First-principles data

transition-state theory on r2SCAN+rVV10 (no better than guessing on published processes) gives the initial uptake of MoCl5 after the inhibitor (dimethylamino)trimethylsilane (100 Pa; a layer with a one-molecule gap in each cell wherever it stays) on bare TiC(100) versus amorphous SiO2 with 4.1 OH per nm² (precursor at 10 Pa) (remark: this method missed its lab check on sticking probabilities; first steps on ideal surfaces, not a film's selectivity; one patch of a glass that a learned potential made; the slab has a lower form; this approach missed its lab check on selectivity) a log10(rate on TiC(100) / rate on SiO2) at 250 °C of 6.2.